Simulation summary

With HSE06, we obtain for Y$_\text{Hf}$–H$_\text{i}$ in baddeleyite-type HfO$_{2}$ (charge -1, spin 1/2, about C1 symmetry, nucleus: Hf with 7 O at 2.04 to 2.26 Å, 5.64 Å from the atom with the most spin) (remark: this charge is never the stable one) a net spin on the atom (in its Voronoi cell) of 0.009 electrons and a net d spin on the atom (in its PAW sphere) of 0.008 electrons.

With r2SCAN on HSE06 geometries, we obtain for F$_\text{O}$–Zr$_\text{Al}$ in alpha-Al$_{2}$O$_{3}$ (R$\bar{3}$c) (charge -1, spin 1/2, about C1 symmetry, nucleus: F with 1 Al at 1.73 Å and 1 Zr at 2.11 Å, part of the defect, 2.11 Å from the atom with the most spin) a net spin on the atom (in its Voronoi cell) of 0.066 electrons.